First-principles data

Task: estimate the GLLB-SC result for Mg1 O2 Zn1 in #156 (under biaxial strain of -1% in the (101̄0) plane) (remark: doubtful).
Answer: hole effective mass (harmonic mean over directions) 0.992 mₑ

Q: What does DFT (r2SCAN) give for hexagonal lanthana (under biaxial strain of -4.5% in the (112̄0) plane) (remark: doubtful)?
A: The hole effective mass (harmonic mean over directions) is 1.592 mₑ.

Q: What does DFT (PBE) give for Al1 Ga2 In2 N5 in #20 (-1% uniaxial strain parallel to [010]) (remark: doubtful)?
A: The hole effective mass (harmonic mean over directions) is 0.277 mₑ.

Q: What does AM05 give for ZrGeSi2O8 in C2/m (at 4 GPa)?
A: The hole effective mass (harmonic mean over directions) is 1.481 mₑ.